First-principles data

## Sr4Sb3 (I-43d, #220)
DFT (r2SCAN) results
ρ_calc: 4.75 g/cc
energy relative to competing phases: 34 meV/atom
cohesive energy Ec: 3.34 eV/atom
density of states at the Fermi level: 0.85 per eV per atom

## PtRhGe (Pnma, #62)
DFT (r2SCAN) results
ρ_calc: 14.07 g/cc
cohesive energy Ec: 5.44 eV/atom
density of states at the Fermi level: 0.49 per eV per atom

## InNi2La2 (P4/mbm, #127)
DFT (r2SCAN) results
ρ_calc: 7.51 g/cc
energy relative to competing phases: 16 meV/atom
cohesive energy Ec: 4.35 eV/atom
density of states at the Fermi level: 0.68 per eV per atom

## Ni4CsF12 (R3, #146)
r2SCAN+U results
ρ_calc: 3.90 g/cc
energy relative to competing phases: -17 meV/atom